DFT results

N replacing O, plus added H, near the interface of an amorphous SiO₂ layer on amorphous InGaZnO₄ (d_int = 1.1 Å (in a-InGaZnO₄, from interface #2)) was studied in HISS (remark: one site in one model; the passivant doesn't stay bonded at the defect; includes a wider rearrangement of the stack; an unsure charge correction; the same calculation in HSE06 missed its lab check), where its (+6/0) charge transition level above the VBM of amorphous InGaZnO₄ equals 1.96 eV.